Computed values

Q: What does r2SCAN give for an O atom (bonded to 3 Ga; 2.60 Å from the defect) at interstitial H (charge -1; as H on metal; nearest metals Ga at 1.5 Å, Ga at 2.5 Å, Ga at 2.8 Å, Ga at 2.9 Å and Ga at 2.9 Å) in amorphous ternary oxide containing gallium and zinc in a mole ratio of 5 to 1 (remark: not checked against measurements; a learned potential made the glass; usually not the lowest form at this charge; includes a lasting rearrangement of the glass; without the cell's charged background, about 0.2 eV higher per unit of positive charge; with the core hole its sign may differ)?
A: The initial-state O 1s core-level binding energy shift relative to the O average in the defect-free film is 0.46 eV and the initial-state oxygen 1s core-electron binding energy minus that of the same atom without the defect is -0.15 eV.

Task: estimate the r2SCAN result for an O atom (bonded to 1 In, 1 Ga and 1 Zn; 3.23 Å from the defect) at an O vacancy (charge 0; the missing O was bonded to 2 In and 2 Ga; nearest metals Ga at 1.7 Å, Ga at 1.8 Å, In at 2.0 Å, In at 2.4 Å and In at 3.5 Å) in amorphous 3:2:1 indium-gallium-zinc oxide (remark: not checked against measurements; a learned potential made the glass; includes a lasting rearrangement of the glass; with the core hole its sign may differ).
Answer: initial-state O 1s core-level binding energy shift relative to the O average in the defect-free film -0.34 eV and initial-state oxygen 1s core-electron binding energy minus that of the same atom without the defect -0.14 eV

Q: What does r2SCAN give for an O atom (neighbours Ga at 1.83 Å (which has 4 O), Zn at 1.88 Å (4 O), In at 2.26 Å (5 O); 3.76 Å from the defect) at an O vacancy holding two H (charge 0; as two H on metals; the missing O was bonded to 1 In and 3 Zn; nearest metals Zn at 1.8 Å, In at 1.9 Å, Zn at 2.0 Å, Zn at 3.2 Å and Zn at 3.2 Å) in low-density amorphous InGaZnO4 (4.75 g/cm³) (remark: not checked against measurements; a learned potential made the glass; includes a lasting rearrangement of the glass; with the core hole its sign may differ)?
A: The initial-state O 1s core-level binding energy shift relative to the O average in the defect-free film is -0.92 eV and the initial-state oxygen 1s core-electron binding energy minus that of the same atom without the defect is -0.99 eV.

Task: estimate the r2SCAN result for an O atom (bonded to 3 Ga; 3.40 Å from the defect) at interstitial H (charge -1; as H on metal; nearest metals Ga at 1.7 Å, In at 1.8 Å, Ga at 2.3 Å, In at 2.8 Å and Ga at 3.6 Å) in amorphous ternary oxide containing indium and gallium in a mole ratio of 1 to 5 (remark: not checked against measurements; a learned potential made the glass; usually not the lowest form at this charge; without the cell's charged background, about 0.2 eV higher per unit of positive charge; with the core hole its sign may differ).
Answer: initial-state O 1s core-level binding energy shift relative to the O average in the defect-free film 0.14 eV and initial-state oxygen 1s core-electron binding energy minus that of the same atom without the defect -0.38 eV

Q: What does r2SCAN give for an O atom (bonded to 3 In; 3.66 Å from the defect) at interstitial H (charge +1; as a hydroxyl; nearest metals In at 2.7 Å, In at 2.8 Å, Zn at 2.8 Å, In at 2.9 Å and In at 3.1 Å) in amorphous ternary oxide containing indium and zinc in a mole ratio of 2 to 1 (remark: not checked against measurements; a learned potential made the glass; without the cell's charged background, about 0.2 eV higher per unit of positive charge; with the core hole its sign may differ)?
A: The initial-state O 1s core-level binding energy shift relative to the O average in the defect-free film is -0.07 eV and the initial-state oxygen 1s core-electron binding energy minus that of the same atom without the defect is 0.24 eV.

Task: estimate the r2SCAN result for an O atom (of a hydroxyl; neighbours Ga at 1.88 Å (which has 4 O), In at 2.22 Å (5 O); H at 0.978 Å; 0.98 Å from the defect) at interstitial H (charge +1; as a hydroxyl; nearest metals Ga at 2.3 Å, Zn at 2.5 Å, In at 2.6 Å, Ga at 3.0 Å and In at 3.2 Å) in amorphous 2:3:1 indium-gallium-zinc oxide (remark: not checked against measurements; a learned potential made the glass; without the cell's charged background, about 0.2 eV higher per unit of positive charge; with the core hole its sign may differ).
Answer: initial-state O 1s core-level binding energy shift relative to the O average in the defect-free film 0.96 eV and initial-state oxygen 1s core-electron binding energy minus that of the same atom without the defect 1.10 eV

Task: estimate the r2SCAN result for an O atom (bonded to 3 In and 1 Ga; 2.51 Å from the defect) at interstitial H (charge -1; as a hydroxyl; nearest metals In at 2.4 Å, In at 2.5 Å, In at 2.5 Å, In at 2.6 Å and Ga at 3.0 Å) in amorphous ternary oxide containing indium and gallium in a mole ratio of 2 to 1 (remark: not checked against measurements; a learned potential made the glass; metals trap two of the electrons, and in HSE06 such forms are almost never as stable as charge +1; includes a lasting rearrangement of the glass; without the cell's charged background, about 0.2 eV higher per unit of positive charge; with the core hole its sign may differ).
Answer: initial-state O 1s core-level binding energy shift relative to the O average in the defect-free film -0.43 eV and initial-state oxygen 1s core-electron binding energy minus that of the same atom without the defect -0.04 eV